DFT results

[r²SCAN+rVV10] non-crystalline Al0.52Si0.35Hf0.13Ox (remark: a learned potential made the glass): mass density = 3.71 g/cm3
[r²SCAN+rVV10] non-crystalline Sn0.66Mg0.25Si0.09Ox (remark: a learned potential made the glass): mass density = 5.57 g/cm3
[r²SCAN+rVV10] amorphous La69Si14Ta12Al5 oxide (remark: a learned potential made the glass): mass density = 6.168 g/cm3, modulus of elasticity in tension = 80.749 GPa, ⟨CN_cation⟩ = 6.457, mean nearest-neighbour bond distance = 2.352 angstrom, formation energy per atom = -3.563 eV atom⁻¹
[r²SCAN+rVV10] non-crystalline Hf0.82Y0.1La0.08Ox (remark: a learned potential made the glass): mass density = 8.81 g/cm3
[r²SCAN+rVV10] non-crystalline Al0.87Si0.13Ox (remark: a learned potential made the glass): mass density = 3.06 g/cm3
[r²SCAN+rVV10] amorphous Sb34Te36S30 (remark: a learned potential made the glass): mass density = 5.089 g/cm3, modulus of elasticity in tension = 20.150 GPa, mean coordination = 2.507, mean nearest-neighbour bond distance = 2.694 angstrom, formation energy per atom = -0.088 eV atom⁻¹
[r²SCAN+rVV10] non-crystalline tantalum niobium oxide (Nb/(Ta+Nb) = 0.21) (remark: a learned potential made the glass): mass density = 6.627 g/cm3, modulus of elasticity in tension = 89.496 GPa, ⟨CN_cation⟩ = 5.560, mean nearest-neighbour bond distance = 1.951 angstrom, formation energy per atom = -2.991 eV atom⁻¹
[r²SCAN+rVV10] non-crystalline Al0.54Ba0.25Si0.16Sr0.05Ox (remark: a learned potential made the glass): mass density = 3.73 g/cm3